bare Ru(0001), bis(cyclopentadienyl)cobalt adsorbed on a full inhibitor layer of acetic acid (bound by AcOH → C2H3O2* + ½ H2; 7.6 per nm²), 1.57 nm² cell by r2SCAN+rVV10 → d(C_mol···H_inh), shortest 2.82 Å, height of the precursor Co atom above the topmost heavy atom of the undisturbed layer 4.7 Å, net molecular charge in the adsorbed state (Bader partitioning) 0.04 e